Simulation summary

Calculations on a neutral N-on-C antisite in Ti5NbCN5 [P3m1] (48-atom cell) with r2SCAN meta-GGA yield a mean density of states in a window of roughly ±0.4 eV centred on E<sub>F</sub> of 0.379 states/eV per atom.
Calculations on tetragonal In4 Pd5 Sc1 [P4/mmm, No. 123] with r2SCAN-L yield a mean density of states in a window of roughly ±0.4 eV centred on E<sub>F</sub> of 0.396 states/eV per atom.
Calculations on K<sub>Sr</sub> in monoclinic Ca3 La1 Sr2 Te6 [C2/m, No. 12] (1/6 substitution) with r2SCAN meta-GGA yield a mean density of states in a window of roughly ±0.4 eV centred on E<sub>F</sub> of 0.235 states/eV per atom.
Calculations on Al<sub>B</sub> in tetragonal Ag2 B1 Ba1 Se4 [I-42m, No. 121] (1/4 substitution) with HSE06 hybrid DFT yield a mean density of states in a window of roughly ±0.4 eV centred on E<sub>F</sub> of 0.292 states/eV per atom.
Calculations on a neutral Si-on-Ni antisite in Mg2Ni3Si [R-3m] (24-atom cell) with DFT-LDA yield a mean density of states in a window of roughly ±0.4 eV centred on E<sub>F</sub> of 0.438 states/eV per atom.
Calculations on CV2 [P-3m1] with WC yield a mean density of states in a window of roughly ±0.4 eV centred on E<sub>F</sub> of 0.629 states/eV per atom.
Calculations on Zr substituting for Y (next to 3 P and 3 Te) in Y8P3Te4Se [R-3m] (1 in 16) with r2SCAN+SOC yield a mean density of states in a window of roughly ±0.4 eV centred on E<sub>F</sub> of 0.363 states/eV per atom.
Calculations on Ga<sub>Ag</sub><sup>0</sup> (site 1 of 3) in tetragonal Ag4 Ga3 La2 Zn1 [P-4m2, No. 115] (simulation box of 30 atoms) with HSE06 hybrid DFT yield a mean density of states in a window of roughly ±0.4 eV centred on E<sub>F</sub> of 0.483 states/eV per atom.
With vdW-DF-C09, we obtain for YAl6 [P4/nbm] a mean density of states in a window of roughly ±0.4 eV centred on E<sub>F</sub> of 0.289 states/eV per atom.
Calculations on Co substituting for Ir in Sr2CaIr [Pnma] (1 in 8) with r2SCAN meta-GGA yield a mean density of states in a window of roughly ±0.4 eV centred on E<sub>F</sub> of 0.592 states/eV per atom.
With r2SCAN meta-GGA, we obtain for Co substituting for Al in Gd3AlO [C222] (1 in 6) a mean density of states in a window of roughly ±0.4 eV centred on E<sub>F</sub> of 0.526 states/eV per atom, an electron spin polarization in an energy window around E<sub>F</sub> of -3.64 %, a total spin moment m<sub>s</sub> of the cell of 1.417 μ_B and a largest on-site spin moment of 7.103 μ_B.
With mBEEF, we obtain for As<sub>Bi</sub> in monoclinic Au3 Bi2 Sn2 [C2/m, No. 12] (25% As doping) a mean density of states in a window of roughly ±0.4 eV centred on E<sub>F</sub> of 0.406 states/eV per atom.